DFT results

r2SCAN+rVV10 gives ordered Ba0.25Sr0.25Ca0.5Te (space group P2/m) (temp. 600 K) a percentage ratio of third-order to harmonic forces under classical thermal sampling of 28, a four-phonon scattering as a percentage of all scattering of heat-carrying phonons of 16 and a coherences' conductivity κ_C as a percentage of total lattice thermal conductivity of 7. r2SCAN+rVV10 predicts that Si(NH3)2F4·2NH3 (space group Cmce) (remark: without LO-TO splitting) has an ω_max(Γ) of 3556 cm^-1. r2SCAN+SOC predicts that Ca5Mo2N7 (space group P-1) (remark: The undoped crystal's own electrons and holes change the coefficient by 10 μV/K or more up to 10¹⁸ per cm³ at 900 K, and the second set's often at heavier doping and lower temperature too. Those values hang on the gap, and on giving electrons and holes the same relaxation time. r2SCAN usually makes a gap too narrow. HSE06 gives these bands a gap of 2.20 eV; The holes are so heavy that they may hop rather than move in bands, which the calculation assumes) has an intrinsic carrier conc. (T = 900 K) of 7.5e+16 per cm³. r2SCAN meta-GGA predicts that half-Heusler HfCoSb (space group F-43m) has a largest linear electro-optic coefficient of 0.55 pm/V, a maximum n³r of 36.1 pm/V, a largest electro-optic n³r normalised to the permittivity along the field of 1.48 pm/V and a refractive index of 4.034. HSE06+SOC predicts that conduction electrons in Al2O3 (space group C2/m) has a thermopower at 600 K for a doping level of 1e+18 cm⁻³ of -473 uV/K, a thermopower at 600 K for a doping level of 1e+19 cm⁻³ of -278 uV/K and a thermopower at 600 K for a doping level of 1e+20 cm⁻³ of -110 uV/K. r2SCAN meta-GGA predicts that Ba2ErNbO6 (space group Fm-3m) (remark: has imaginary modes) has a most negative phonon frequency of -58 cm^-1 and a maximum phonon frequency of 812 cm^-1. r2SCAN meta-GGA gives YZn3P3 (space group P63/mmc) (remark: has imaginary modes) an electronic contribution to the dielectric constant of 11.8, a refractive index of 3.43, an optical anisotropy Δn of 0.056, a reflectance R (hν < E_g) of 0.301, an electronic part of the polarisability (α_el) of 25.2 Å³ per formula unit and a highest polar longitudinal optical phonon frequency of 372 cm^-1. r2SCAN meta-GGA gives ordered HgGe0.5Si0.5P2 (space group I-4) (remark: signs depend on the cell's orientation) a piezoelectric modulus e14 of 0.25 C/m2, a piezoelectric modulus e15 of 0.01 C/m2, a piezoelectric modulus e31 of -0.02 C/m2 and a piezoelectric modulus e36 of -0.27 C/m2.